Computed values

Formula  Symmetry  Method  Result
CuRuF7  Imma  r²SCAN  electron DOS effective mass 11 m₀; effective density of states at the conduction band edge at room temperature 9.8e+20 cm^-3; energy distance to the next-lowest conduction band with the same spin orientation 0.20 eV; mh* 4.9 m₀; hole density-of-states effective mass 12 m₀; NV (300 K) 1.1e+21 cm^-3
MnGeTeO6  P-31c  HSE  calculated lowest direct bandgap 3.35 eV; calculated energy gap including spin-orbit interaction 3.35 eV